## Ag₄Al₃GaSe₈ in P1
LDA results
remark: doubtful: it includes the strain energy of another functional's geometry
formation energy referenced to the Pna21 phases of AgAlSe₂ and AgGaSe₂: 0.715 meV atom⁻¹